DFT-HSE06 run on Cu2ZnSiS4 (Pmn21) finished: total magnetic moment per atom = 0.00 μ_B/atom
DFT-r2SCAN run on MnBa2O4 (Pnma) finished: total magnetic moment per atom = 0.00 μ_B/atom
r2SCAN+rVV10 run on LaSb2Se (P4/nmm) finished: total magnetic moment per atom = 0.00 μ_B/atom
DFT-r2SCAN run on Nb7LaO12 (P2_1/c) finished: total magnetic moment per atom = 0.00 μ_B/atom
r2SCANh run on Zn14CuTlS16 (Cm) finished: total magnetic moment per atom = 0.00 μ_B/atom
DFT-r2SCAN run on CsBeSiH5 (Pnnm) finished: total magnetic moment per atom = 0.00 μ_B/atom
DFT-r2SCAN run on Na2Al2O7B2 (P-31c) finished: total magnetic moment per atom = 0.00 μ_B/atom
DFT-r2SCAN run on Sn2K2O3 (C2/m) finished: total magnetic moment per atom = 0.00 μ_B/atom
DFT-r2SCAN run on HgTa14Te2Se2 (P-4m2) finished: total magnetic moment per atom = 0.00 μ_B/atom
r2SCAN+rVV10 run on Ge2TeSe3 (C2) finished: total magnetic moment per atom = 0.00 μ_B/atom
r2SCAN+rVV10 run on AlMgSbTe (P3m1) finished: total magnetic moment per atom = 0.00 μ_B/atom
DFT-r2SCAN run on Li2SrB14 (P4/mbm) finished: total magnetic moment per atom = 0.00 μ_B/atom
DFT-r2SCAN run on Ca4La6IrPd39Al10 (Pmmm) (remark: the magnetic order is undecided) finished: total magnetic moment per atom = 0.01 μ_B/atom
DFT-r2SCAN run on Hf3SiC2 (P6_3/mmc) finished: total magnetic moment per atom = 0.00 μ_B/atom
r2SCAN+U run on VCoO4 (C2/m) finished: total magnetic moment per atom = 0.00 μ_B/atom
DFT-r2SCAN run on NaNb3N4 (P63/mmc) finished: total magnetic moment per atom = 0.00 μ_B/atom
DFT-HSE06 run on Al8Ga2As5P5 (C2) finished: total magnetic moment per atom = 0.00 μ_B/atom
DFT-HSE06 run on CdGeN2 (I-42d) finished: total magnetic moment per atom = 0.00 μ_B/atom
r2SCAN+rVV10 run on CsPa6Te2 (I4/mmm) (remark: the magnetic order is undecided) finished: total magnetic moment per atom = 0.00 μ_B/atom
DFT-r2SCAN run on Rh3Nb (Pm-3m) finished: total magnetic moment per atom = 0.00 μ_B/atom
r2SCAN+rVV10 run on In2CuAgTe2Se2 (C2) finished: total magnetic moment per atom = 0.00 μ_B/atom
DFT-r2SCAN run on Ca2CdAs2 (Cmc21) finished: total magnetic moment per atom = 0.00 μ_B/atom
r2SCAN+rVV10 run on Sn3Ge19Si4 (P1) finished: total magnetic moment per atom = 0.00 μ_B/atom
r2SCANh run on Lu15UW7SbO48 (P1) finished: total magnetic moment per atom = 0.00 μ_B/atom
DFT (LDA) run on RuSc6Te2 (P-62m) finished: total magnetic moment per atom = 0.00 μ_B/atom
DFT-r2SCAN run on Mo6Ti30BaN39 (Cm) finished: total magnetic moment per atom = 0.00 μ_B/atom
DFT-r2SCAN run on W6La2BaSi6C3 (P4/mmm) finished: total magnetic moment per atom = 0.00 μ_B/atom
r2SCAN+rVV10 run on NaBi3O8 (C2/m) finished: total magnetic moment per atom = 0.00 μ_B/atom
r2SCANh run on ReNb7Ta7IrO40 (Cm) finished: total magnetic moment per atom = 0.00 μ_B/atom
r2SCAN+rVV10 run on Al3AsS3 (Cmc2_1) finished: total magnetic moment per atom = 0.00 μ_B/atom
r2SCAN+D4 run on Ta2Sb3S4 (P-3m1) finished: total magnetic moment per atom = 0.00 μ_B/atom
DFT-r2SCAN run on litidionite (CuNaKSi4O10) (remark: the magnetic order is undecided) finished: total magnetic moment per atom = 0.06 μ_B/atom